First-principles data

Compound	Space group	experimental value	Theory	Result
rhombohedral Ca2Hg3Si	R-3m	-	GGA-PBE	atomic volume 24 Å³/atom
Ag3Cu2NiPb2	Amm2	-	GGA-PBEsol	volumetric mass density 11.21 g/cm3; mean distance to the closest neighbouring atom 2.685 Å; unit-cell edge length a 4.388 Å; unit cell dimension b 5.753 Å; lattice constant c 10.84 Å; mean bond length between the Pb site and its 12 nearest neighbours 2.965 Å
BaSrSb	Imm2	-	GGA-PBE	density of states within about 0.2 eV of the Fermi energy 0.460 states/eV per atom
hcp zinc metal	-	plasma energy = 10 eV, plasma energy = 10.01 eV	GGA-PBEsol	density of states within about 0.2 eV of the Fermi energy 0.181 states/eV per atom; avg. Fermi velocity vF 14.32 10⁵ m/s; orientationally averaged unscreened plasma frequency 9.214 eV; in-plane Drude plasma frequency 8.444 eV; ωp ∥ c 10.59 eV; orientationally averaged ρλ figure of merit 9.190 10⁻¹⁶ Ω m²